DFT results

* amorphous InGaZnO4 (cooled at 270 K/ps), O atom (neighbours Zn at 1.89 Å (which has 4 O), Zn at 2.00 Å (4 O), Zn at 2.02 Å (4 O), In at 2.23 Å (6 O)), defect-free, quenched sample 1, 1 eV broadening, energy scale calibrated to ZnO's measured peak: r²SCAN with half a core hole (remark: not checked against measurements; a learned potential made the glass) O K-edge σ_abs at peak 1 of 3 1.22 Mb, oxygen K-edge photoabsorption cross section at peak 2 of 3 0.90 Mb, absolute height of the 3rd of 3 oxygen K-edge absorption peaks 0.43 Mb